Calculated properties

| Compound | Case | Theory | Remark | IR intensity per cell with the field normal to the surface [km/mol] |
|---|---|---|---|---|
| α-cristobalite SiO2(101) with 4.9 single silanols per nm² | band of the Si-O stretch of OH bonded to Si (mixed with the motion of the slab's own bonds; the higher in wavenumber of 2 such; 2 modes per cell) at the reacting site before the step O-HfCl3* + MeNH2 → O-HfCl2(NHMe)* + HCl (earlier: HfCl4 binds at O-H and loses Cl as HCl), 1.6 nm² cell | rev-vdW-DF2 | not checked against measurements | 2.8 |